Compound	Space group	Case	Method	Remark	Result
TiPtSi	Pnma	+0.8% biaxial strain in the (001) plane	DFT (PBE)	without LO-TO splitting	highest-frequency Γ mode without LO–TO splitting 429 cm-1
TlI	-	sheet, +6% biaxial strain in its plane	rev-vdW-DF2	-	strain energy Es 31.95 meV/atom; average in-plane stress σ2D (+ tensile, − compressive) 1.181 N/m
Sr2ScSbO6	I4/m	-	MACE-MPA-0 (machine-learned potential)	-	ΔEf -2.86 eV/atom
WZrSi2	Pmc2_1	-	DFT (PBEsol)	-	density of electronic states g(E) within roughly 0.2 eV on either side of the Fermi level 0.683 states/eV per atom